Computed values

At the r²SCAN level, zirconium at the strontium position (ZrSr) in tausonite (O3SrTi) (25% Zr doping) (remark: doubtful: the cells may differ in a second way, such as a distortion that only some of them made, so their differences needn't come from the stated change) shows a total spin magnetic moment of the cell of 2 Bohr magnetons and a largest local magnetic moment (spin contribution) of 0.369 Bohr magnetons.

According to GGA-PBEsol, lutetium at the silver position (LuAg) in chalcopyrite AgInS2 [I-42d] (25% Lu doping) (remark: doubtful) has a total spin magnetic moment of the cell of 0.291 Bohr magnetons and a largest local magnetic moment (spin contribution) of 0.071 Bohr magnetons.

According to r²SCAN, sodium at the gallium position (NaGa) in zinc-blende AsGa [F-43m] (sublattice concentration 1/16) (remark: doubtful: the moment doesn't fit the electron count, so bands are partly filled on this k-mesh) has a total spin magnetic moment of the cell of 0.889 Bohr magnetons and a largest local magnetic moment (spin contribution) of 0.070 Bohr magnetons.

According to r²SCAN+rVV10, a neutral missing tantalum atom (VTa) in tetragonal Cl5Rb2STa [I4mm] (36-site supercell) has a total spin magnetic moment of the cell of 1 Bohr magnetons and a largest local magnetic moment (spin contribution) of 0.414 Bohr magnetons.

At the GGA-PBEsol level, tellurium at the chlorine position (TeCl) (18-fold site) in hexagonal Ba7Cl2F12 [P-6] (sublattice concentration 1/4) shows a total spin magnetic moment of the cell of 1 Bohr magnetons and a largest local magnetic moment (spin contribution) of 0.703 Bohr magnetons.

At the r²SCAN+rVV10 level, Ge substituting for Al (4-fold site) in Ca2Al2O5 [Fmmm] (1 in 8) shows a total spin magnetic moment of the cell of 1 Bohr magnetons and a largest local magnetic moment (spin contribution) of 0.183 Bohr magnetons.

At the GGA-PBEsol level, silicon at the oxygen position (SiO) (next to 1 Ni) in rhombohedral Ba3NiO4 [R-3c] (12.5% Si doping) (remark: doubtful: the moment doesn't fit the electron count, so bands are partly filled on this k-mesh) shows a total spin magnetic moment of the cell of 2.143 Bohr magnetons and a largest local magnetic moment (spin contribution) of 1.226 Bohr magnetons.

According to GGA-PBEsol, arsenic at the sulfur position (AsS) in tetragonal Hg3STe2 [I-4m2] (sublattice concentration 1/5) (remark: doubtful) has a total spin magnetic moment of the cell of 0.479 Bohr magnetons and a largest local magnetic moment (spin contribution) of 0.069 Bohr magnetons.

According to PBEsol+D3, Pb substituting for In (site 6 of 6) in In6Te2Se3S [P3m1] (1 in 18) (remark: doubtful) has a total spin magnetic moment of the cell of 0.240 Bohr magnetons and a largest local magnetic moment (spin contribution) of 0.053 Bohr magnetons.

According to r²SCAN, a neutral Zn vacancy (site 1 of 4) in Mg4Zn4S5Se3 [P3m1] (48-atom cell) has a total spin magnetic moment of the cell of 1.996 Bohr magnetons and a largest local magnetic moment (spin contribution) of 0.306 Bohr magnetons.

According to GGA-PBEsol, a neutral missing phosphorus atom (VP) in monoclinic AgKPRb [P2_1/m] (32-site supercell) (remark: doubtful) has a total spin magnetic moment of the cell of 0.249 Bohr magnetons and a largest local magnetic moment (spin contribution) of 0.010 Bohr magnetons.

According to r²SCAN, zinc at the indium position (ZnIn) in rhombohedral Al2In2N7Sc3 [R-3m] (16.7% Zn doping) (remark: doubtful: two programs disagree under PBEsol) has a total spin magnetic moment of the cell of 0.379 Bohr magnetons.

At the r²SCAN level, As substituting for C in RbAgC2 [P4/mmm] (1 in 16) shows a total spin magnetic moment of the cell of 1 Bohr magnetons and a largest local magnetic moment (spin contribution) of 0.390 Bohr magnetons.

At the GGA-PBEsol level, antimony at the sulfur position (SbS) in tetragonal MgS2Zn [P-4m2] (sublattice concentration 1/16) shows a total spin magnetic moment of the cell of 1 Bohr magnetons and a largest local magnetic moment (spin contribution) of 0.278 Bohr magnetons.

At the HLE17 level, Sb substituting for S (site 1 of 2) in Zn2STe [R3m] (1 in 8) (remark: doubtful: the moment doesn't fit the electron count, so bands are partly filled on this k-mesh) shows a total spin magnetic moment of the cell of 0.567 Bohr magnetons and a largest local magnetic moment (spin contribution) of 0.114 Bohr magnetons.

At the TPSS level, a neutral missing aluminum atom (VAl) in trigonal AlGaInN3 [P3m1] (24-site supercell) (remark: doubtful: the moment doesn't fit the electron count, so bands are partly filled on this k-mesh) shows a total spin magnetic moment of the cell of 1.95 Bohr magnetons and a largest local magnetic moment (spin contribution) of 0.438 Bohr magnetons.

According to GGA-PBEsol, a neutral missing arsenic atom (VAs) (site 2 of 2) in trigonal Al2AsSb [P3m1] (32-site supercell) (remark: doubtful) has a total spin magnetic moment of the cell of 0.332 Bohr magnetons and a largest local magnetic moment (spin contribution) of 0.029 Bohr magnetons.

According to LDA, Sb substituting for Ge in KGeCl3 [P21/m] (1 in 6) has a total spin magnetic moment of the cell of 1 Bohr magnetons and a largest local magnetic moment (spin contribution) of 0.643 Bohr magnetons.

At the HSE level, aluminum at the silicon position (AlSi) in tetragonal In6N8SiZn [P-42m] (sublattice concentration 1/4) (remark: doubtful) shows a total spin magnetic moment of the cell of 1 Bohr magnetons.

At the r²SCAN+D3(BJ)-ATM level, a neutral lithium interstitial defect (Li_{i}) in orthorhombic S4SiSr2 [Ama2] (28-site supercell) shows a total spin magnetic moment of the cell of 1 Bohr magnetons and a largest local magnetic moment (spin contribution) of 0.083 Bohr magnetons.

According to GGA-PBEsol, tin at the bismuth position (SnBi) in rhombohedral BiInMn2O6 [R3] (sublattice concentration 1/4) has a total spin magnetic moment of the cell of 33 Bohr magnetons and a largest local magnetic moment (spin contribution) of 3.642 Bohr magnetons.

According to HSE, boron at the oxygen position (BO) in cubic MgO2 [Pa-3] (sublattice concentration 1/32) has a total spin magnetic moment of the cell of 1 Bohr magnetons.

According to r²SCAN+rVV10, nickel at the germanium position (NiGe) in hexagonal Bi2Ge3O9 [P6_3/m] (sublattice concentration 1/6) has a total spin magnetic moment of the cell of 4 Bohr magnetons and a largest local magnetic moment (spin contribution) of 2.036 Bohr magnetons.

According to optB86b-vdW, a neutral missing cadmium atom (VCd) in tetragonal CdO [I4/m] (24-site supercell) has a total spin magnetic moment of the cell of 2 Bohr magnetons and a largest local magnetic moment (spin contribution) of 0.518 Bohr magnetons.

At the r²SCAN level, Nb substituting for In in delafossite CuInO2 [R-3m] (1 in 7) (remark: doubtful: the moment doesn't fit the electron count, so bands are partly filled on this k-mesh) shows a total spin magnetic moment of the cell of 0.888 Bohr magnetons and a largest local magnetic moment (spin contribution) of 0.728 Bohr magnetons.

At the GGA-PBEsol level, Au substituting for Al in 2H-CuAlO2 [P63/mmc] (1 in 8) (remark: doubtful) shows a total spin magnetic moment of the cell of 0.400 Bohr magnetons and a largest local magnetic moment (spin contribution) of 0.159 Bohr magnetons.

At the r²SCAN level, neutral manganese on the niobium site (MnNb) in hexagonal IrMn3Nb2 [P6_3/mmc] (36-site supercell) (remark: doubtful: the moment doesn't fit the electron count, so bands are partly filled on this k-mesh) shows a total spin magnetic moment of the cell of 37.15 Bohr magnetons and a largest local magnetic moment (spin contribution) of 3.767 Bohr magnetons.

At the r²SCAN level, W substituting for V (4-fold site) in MgV4O10 [P-1] (1 in 8) shows a total spin magnetic moment of the cell of 5 Bohr magnetons and a largest local magnetic moment (spin contribution) of 1.165 Bohr magnetons.

At the HSE level, cadmium at the copper position (CdCu) (site 2 of 5) in trigonal Ag4Co3Cu5 [P3m1] (20% Cd doping) (remark: doubtful) shows a total spin magnetic moment of the cell of 6.462 Bohr magnetons.

According to HSE, a neutral missing nitrogen atom (VN) in antiperovskite Co3CuN (35-site supercell) has a total spin magnetic moment of the cell of 36.94 Bohr magnetons and a largest local magnetic moment (spin contribution) of 1.877 Bohr magnetons.

At the TASK level, a neutral missing magnesium atom (VMg) (site 2 of 3) in monoclinic Mg3S2Se [Cc] (72-site supercell) shows a total spin magnetic moment of the cell of 2 Bohr magnetons and a largest local magnetic moment (spin contribution) of 0.478 Bohr magnetons.

According to r²SCAN+rVV10, neutral iron on the manganese site (FeMn) (8-fold site) in tetragonal FeMn5Ni4 [P4/m] (30-site supercell) has a total spin magnetic moment of the cell of 73.45 Bohr magnetons and a largest local magnetic moment (spin contribution) of 3.788 Bohr magnetons.